crystal & system & method & remark & energy (enthalpy) relative to Ab Bc stacking [meV per unit cell] & vertical distance between the nearest atomic planes of adjacent layers [angstrom] \\
\hline
a parallel bilayer of BN in Ab Ab stacking & under a vertical pressure of 0.5 GPa, sites lettered from the bottom, anions in capitals & r²SCAN+rVV10 & not checked against measurements & 33.04 & 3.520 \\